Calculated properties

compound	symmetry	functional	result	experiment
Sn3Sb2Te3	R3m	r²SCAN+rVV10	mass per unit volume 6.37 g/cm3; E_compound − E_competing phases 18 meV per atom; crystal binding energy relative to isolated atoms 3.10 eV atom⁻¹	-
NiIrGe2	Pmn21	r²SCAN+rVV10	formation enthalpy -0.35 eV atom⁻¹	-
Ga4AlN5	P-4m2	DFT-HSE06	calculated energy band gap 3.13 eV	Al0.2Ga0.8N (alloy, P63mc): optical gap 3.88 eV (film, 298 K, n-type, on sapphire, transmission cut-off near 320 nm, optical transmission)
AlV2O4	Pmma	DFT-r2SCAN	area-weighted mean surface energy from the Wulff construction 1.63 J/m2; largest {hkl} Wulff area fraction 32 %; flatness of the equilibrium crystal shape 1.13; elongation of the equilibrium crystal habit 1.08; sphericity Ψ of the equilibrium particle shape 0.90; E_f of a 5 nm nanoparticle -2.661 eV atom⁻¹	-